{"compound": "HfTiInN", "space_group": "No. 164", "method": "PET-MAD-S 1.6 (machine-learned potential)", "elastic constant C44 [GPa]": 86.00, "Poisson's ratio (Hill average)": 0.217, "longitudinal speed of sound in a polycrystal [km/s]": 5.056, "transverse speed of sound in a polycrystal [km/s]": 3.039, "elastic Debye temperature [K]": 399.8}
{"compound": "SnPb5S3TeSe2", "space_group": "Cm", "method": "LDA", "remark": "doubtful: it includes the strain energy of another functional's geometry", "formation energy [eV/atom]": -0.48}
{"compound": "Ga2PAs", "space_group": "Pmc21", "system": "neutral As vacancy (site 1 of 2), 32-atom cell", "method": "r2SCAN", "remark": "doubtful", "net spin moment of the cell [μB]": 0.333, "largest spin moment on one atom [μB]": 0.043}
{"compound": "MgPtAgGa", "space_group": "No. 216", "method": "PBEsol", "density of states within about 0.2 eV of the Fermi level [states/eV per atom]": 0.303, "mean Fermi velocity [10⁵ m/s]": 10.79, "shear modulus (Hill average) [GPa]": 31.00, "Young's modulus (Hill average) [GPa]": 86.01, "elastic constant C11 [GPa]": 140.5, "elastic constant C12 [GPa]": 120.3}
{"compound": "AuBi", "system": "(001)-oriented film, about 12 Å thick", "method": "PBEsol", "density of states within about 0.2 eV of the Fermi level [states/eV per atom]": 0.482}
{"compound": "CrPtNi3", "space_group": "No. 12", "system": "(010) facet, 7.2 Å film", "method": "MACE-MPA-0 (machine-learned potential)", "surface energy [J/m2]": 2.44}
{"compound": "Rh3Zn2Al", "space_group": "No. 65", "method": "EV93", "density of states within about 0.4 eV of the Fermi level [states/eV per atom]": 0.430}
{"compound": "CoPTe", "space_group": "P21/c", "system": "(010) surface, 14.4 Å film", "method": "r2SCAN", "surface energy [J/m2]": 1.07}
{"compound": "Cs2RbMnO4", "space_group": "No. 44", "system": "(100) facet, 15.7 Å film", "method": "r²SCAN+rVV10", "net magnetic moment [μB/atom]": 0.25}
{"compound": "BaHAt", "space_group": "No. 129", "method": "r2SCAN", "volume [Å³/atom]": 31.0}
{"compound": "RbHS", "space_group": "Cmcm", "system": "(100) surface, 7.3 Å film", "method": "HSE06", "surface energy [J/m2]": 0.15}
{"compound": "Ca2Ag", "space_group": "P-62m", "method": "WC", "calculated band gap [eV]": 0.00}
{"compound": "CeIrAlH2", "space_group": "No. 194", "system": "neutral Ce(Al), 30-atom cell", "method": "PBEsol", "remark": "doubtful", "net spin moment of the cell [μB]": 0.000}
{"compound": "Ag5AuSn2", "space_group": "No. 38", "method": "r2SCAN", "calculated band gap [eV]": 0.00}
{"compound": "Mg5Ni", "space_group": "P4/mmm", "system": "(101) surface, 9.0 Å film", "method": "r2SCAN", "surface energy [J/m2]": 0.92}
{"compound": "Li2MnBr2Cl2", "space_group": "Pmm2", "method": "HSE06", "net magnetic moment [μB/atom]": 0.71}
{"compound": "K2IrBr6", "space_group": "Fm-3m", "system": "neutral Ir vacancy, 36-atom cell", "method": "HSE06", "density of states within about 0.4 eV of the Fermi level [states/eV per atom]": 0.883}
{"compound": "SiO2", "space_group": "No. 12", "system": "Ag(Si) (site 2 of 3), 1 in 12", "experiment": "undoped SiO2 (amorphous): band gap 8.8 eV (photoconductivity threshold taken as the gap)", "method": "DSH", "remark": "doubtful", "calculated widest gap near the Fermi level [eV]": 5.538}
{"compound": "cubic CaAuBi", "system": "(110) facet, 19.4 Å film", "method": "r²SCAN-L", "calculated band gap [eV]": 0.00}
{"compound": "Ba2SrS3", "space_group": "No. 164", "system": "(10-10) facet, 7.6 Å film", "method": "r2SCAN", "surface energy [J/m2]": 0.93}
{"compound": "NbPd14Ag", "space_group": "No. 123", "system": "neutral Vac(Pd) (site 3 of 5), 32-atom cell", "method": "BEEF-vdW", "density of states within about 0.4 eV of the Fermi level [states/eV per atom]": 1.099}
{"compound": "CuAlSnSe4", "space_group": "No. 74", "system": "neutral Sn(Cu), 28-atom cell", "method": "LDA", "calculated gap between filled and empty levels [eV]": 0.000}
{"compound": "Mg3Y2CuAu", "space_group": "No. 38", "method": "r2SCAN", "formation energy [eV/atom]": -0.35}
{"compound": "Sr3RhN3", "space_group": "No. 176", "system": "(0001) facet, 5.3 Å film", "method": "PBEsol", "surface energy [J/m2]": 0.70}